Calculated properties

Rh$_5$AgIn$_4$ [P4/mmm, No. 123], (101)-oriented surface, t$_{film}$ = 9.4 Å by DFT (PBEsol) → density of states N(E) averaged over approximately E$_F$ ± 0.2 eV 0.644 states/eV per atom
Zr2Co6B [Fm-3m], Cu substituting for Co, 1 in 24 by r2SCAN meta-GGA → density of states N(E) averaged over approximately E$_F$ ± 0.4 eV 0.413 states/eV per atom, spin polarisation in the vicinity of the Fermi level -51.97 %, total magnetic moment per cell 9.451 μB, maximum local spin moment 0.920 μB
Ca$_2$Au$_2$Al, thin film exposing the (100) face, ~15 Å thick, indexed on the ordered crystal's axes, outermost Au replaced by Hg by DFT (PBEsol) → density of states N(E) averaged over approximately E$_F$ ± 0.2 eV 0.606 states/eV per atom
PdCs2I2Br4 [I4/mmm, No. 139], neutral I_{Br} center, 36 atoms/cell by PBEsol+DMFT → long-time d-shell moment in the paramagnet (maximum over sites) 0.020 μB, largest equal-time local magnetic moment of any d shell 0.864 μB
Pd3AuTe8 [C2/m], Cu substituting for Au, 1 in 4 by r2SCAN meta-GGA → a 10.44 Å, unit-cell parameter b 8.155 Å, lattice constant c 8.797 Å, average nearest-neighbor distance at the 6-coordinate dopant site 2.720 Å, volume change per atom -0.528 %
Mg3RuRh2Sn3 [P-62m], (10-10) surface, 19.5 Å film by HISS → density of states N(E) averaged over approximately E$_F$ ± 0.2 eV 0.364 states/eV per atom
BaMnF$_4$ [Cmc2$_1$, No. 36] by HSEsol (remark: not the ground state) → calculated VBM–CBM gap 4.18 eV
ZrNbN [P4/nmm, No. 129], (100)-oriented surface, t$_{film}$ = 8.2 Å by DFT (PBEsol) → density of states N(E) averaged over approximately E$_F$ ± 0.2 eV 0.740 states/eV per atom
Cd5SSeTe3 [R3m] by r2SCAN meta-GGA → a 4.483 Å, lattice constant c 54.96 Å, mass density 5.500 g/cm3, mean nearest-neighbour (NN) spacing 2.696 Å, minimum atomic pair distance r$_{min}$ 2.546 Å
Pb$_4$Sn$_4$Se$_2$TeS$_5$ [Immm, No. 71] by r2SCAN meta-GGA → average distance between S and its 6 nearest neighbours 3.005 Å
Hf3Pt2Se10 [C2/m] by EV93 → calculated widest band gap in the vicinity of the Fermi level 0.646 eV, calculated E$_{LUMO}$ − E$_{HOMO}$ 0.646 eV
In$_5$Ga$_3$As$_4$Sb$_4$ [P1, No. 1], neutral vacant Sb site (site 4 of 4), 32-atom supercell by DFT (PBEsol) → calculated E$_{LUMO}$ − E$_{HOMO}$ 0.000 eV
SiSe$_2$ [Ibam, No. 72], Sn-on-Si substitution, Sn doping level: 6.25% by HSE06+D3 → calculated widest band gap in the vicinity of the Fermi level 2.708 eV, calculated E$_{LUMO}$ − E$_{HOMO}$ 2.708 eV; vs experiment: undoped SiSe2 (phase not stated): band gap = 2.4 eV
MgHf2Ir3 [P4/mmm] by DFT (PBEsol) (remark: without LO-TO splitting) → highest Γ-point phonon frequency 325 cm^-1
Ti3ZnAl [Cmcm] by DFT (PBEsol) → bulk modulus K 118 GPa
SrSiV2O8 [P-3], (10-10) surface, 9.2 Å film by BEEF-vdW → VBM depth below vacuum 8.67 eV